DFT results

Ti0.8Ca0.2O1.8/gallium nitride interface / r2SCAN with hybrid band edges (remark: a learned potential made the glass; this method failed a lab check: barrier for electrons) / conduction band offset of the insulator with respect to the semiconductor 0.708 eV
monoclinic CCa3Ir2 (space group C2/c) / DFT-r2SCAN / T_vis of a 10 nm film 40 %
tetragonal AuHfNb2 (space group P4mm), 197Au Mössbauer spectrum / DFT-r2SCAN / quadrupole splitting ΔEQ of Au -2.28 mm/s / EFG tensor eigenvalue Vzz for Au -21.5 ×10²¹ V/m² / electric field gradient asymmetry η at the gold nucleus 0.00
monoclinic BaCa2Ga2 (space group C2/m) / DFT-r2SCAN / absolute value of eQV_zz/h at the calcium nucleus 2.21 MHz / highest ν_NQR(Ca) 0.458 MHz / EFG tensor eigenvalue Vzz for Ga 4.34 ×10²¹ V/m² / electric field gradient asymmetry η at the gallium nucleus 0.19 / absolute value of eQV_zz/h at the gallium nucleus 17.9 MHz / highest ν_NQR(Ga) 9.02 MHz
monoclinic Ba2BiPZn (space group P2_1/m) / HSE06+SOC / Seebeck coefficient along the maximum-conductivity direction at zero doping and T = 300 K 838 μV K⁻¹ / thermoelectric power of the undoped crystal along its second-best conducting axis at 300 K -198 μV K⁻¹
cubic Laves phase EuRh2 / r2SCAN+U / Curie point Tc 242 K / mean-field ordering temperature 264 K / Weiss temperature 264 K
Ba3Bi2(PO4)4 (space group C2/c), Ba on Bi's site, in the growth that favours it most / r2SCAN with HSE06 band edges (remark: further charges may be stable) / formation energy at the VBM for charge state 0 1.34 eV / formation energy at the VBM for charge state -1 2.83 eV
tetragonal ordered Ba0.5Sr0.5IrN (space group P-4m2) / DFT-r2SCAN / EFG tensor eigenvalue Vzz for Ir -55.4 ×10²¹ V/m² / electric field gradient asymmetry η at the iridium nucleus 0.08 / absolute value of eQV_zz/h at the iridium nucleus 1093 MHz / highest ν_NQR(Ir) 547 MHz
tetragonal C2CrLa2 (space group P4_2/mnm) / DFT-r2SCAN / Curie point Tc 261 K / mean-field ordering temperature 344 K / Weiss temperature 344 K
orthorhombic Mn2NZn (space group Cmcm) / r2SCAN+SOC / magnetocrystalline anisotropy coefficient 0.082 MJ/m³ / magnetic anisotropy energy (MAE) 0.012 meV per magnetic atom
antimonselite (Sb2Se3) / HSE06+SOC / undoped electrical conductivity over relaxation time along the a axis at 600 K 6.3e-06 ×10¹⁸ per Ω m s / intrinsic b-axis conductivity normalised by the relaxation time τ at 600 K 8.5e-05 ×10¹⁸ per Ω m s / relaxation-time-normalized electrical conductivity of the undoped crystal parallel to the c axis at 600 K 3.5e-05 ×10¹⁸ per Ω m s
tetragonal scheelite BiO4V, Bi-on-vanadium antisite defect / r2SCAN with HSE06 band edges (remark: further charges may be stable) / classical activation barrier to radiationless hole capture at a centre of charge -1 0.34 eV
SrMnZrN3 (space group P21/m) / DFT-r2SCAN / AFM ordering temperature (TN) 190 K / bandwidth of the spin-wave dispersion 164 meV
orthorhombic Ga2Os (space group Fddd), 189Os Mössbauer spectrum / DFT-r2SCAN / quadrupole coupling eQV_zz at the Os site -7.44 mm/s / EFG tensor eigenvalue Vzz for Os -10.5 ×10²¹ V/m² / electric field gradient asymmetry η at the osmium nucleus 0.01
orthorhombic F2N4NbSr5 (space group Amm2) / DFT-r2SCAN / ΔEf -1.81 eV per atom
russellite Bi2O6W, W-on-Bi antisite defect, 4a site (0.02, 0.58, 0.49), most favorable growth conditions for the defect / r2SCAN with HSE06 band edges (remark: further charges may be stable) / formation energy at the VBM for charge state +3 -5.91 eV / formation energy at the VBM for charge state +2 -3.23 eV
triclinic Bi3IrO7 (space group P-1) / DFT-r2SCAN / magnitude of the Ir spin magnetic moment with spin-orbit coupling 0.50 μ_B
triclinic MgO7P2V (space group P-1) / r2SCAN+SOC / local orbital moment on V with [0.20 1 −0.75] as the spin quantisation axis -0.030 μ_B / local orbital moment on V with [1 0.12 0.55] as the spin quantisation axis -0.029 μ_B
SrIr2Sn2 (space group I4/mmm) / DFT-r2SCAN / EFG tensor eigenvalue Vzz for Ir -0.95 ×10²¹ V/m² / electric field gradient asymmetry η at the iridium nucleus 0.00
orthorhombic AuCoZr2 (space group Amm2) / DFT-r2SCAN / absolute value of eQV_zz/h at the gold nucleus 480 MHz / highest ν_NQR(Au) 240 MHz
monoclinic Ir2La8RhRu (space group P2/m) / DFT-r2SCAN / EFG tensor eigenvalue Vzz for Ir 12.2 ×10²¹ V/m² / electric field gradient asymmetry η at the iridium nucleus 0.72 / absolute value of eQV_zz/h at the iridium nucleus 241 MHz / highest ν_NQR(Ir) 131 MHz
IrSb2 (space group P21/c), Se on Sb's site, site 4e at 0.16 0.64 0.32 / DFT-HSE06 / trap level Et − Ev (+1/-1) 0.51 eV / trap depth Ec − Et (+1/-1) 0.25 eV
monoclinic FeSe3V (space group P2_1) / r2SCAN+rVV10 / mean atomic volume 21.4 Å^3/atom
cubic Br6Rb2Tc (space group Fm-3m) / r2SCAN+SOC / Tc orbital magnetic moment (spin quantization axis along c) 0.030 μ_B / orbital magnetic moment of technetium with spins along the a axis 0.030 μ_B